DFT results

formula	space group	case	lab value	theory	result
CdF2	-	sheet, +1.6% uniaxial strain along a shortest lattice vector	-	r²SCAN	strain-induced change in total energy 0.881 meV/atom; uniaxial membrane stress (negative in compression) 0.659 N/m
InGaO3	R3c	-	InGaO3 (β-Ga2O3 type, C2/m): band gap = 3.3 eV (approximate)	LDA	computed band gap 1.7 eV